With DFT (PBE), we obtain for the thulium telluride TmTe3 (Cmcm) (remark: 4f moments left out) a total magnetic moment per atom of 0.00 μB/atom.
Calculations on α-PdTi with DFT (PBE) yield a total magnetic moment per atom of 0.00 μB/atom.
With r²SCANh, we obtain for the calcium magnesium sulfide CaMgS2 (P2/m) a total magnetic moment per atom of 0.00 μB/atom.
Calculations on the Sc-Sn compound Sc2Sn (Pnma) with DFT (PBE) yield a total magnetic moment per atom of 0.00 μB/atom.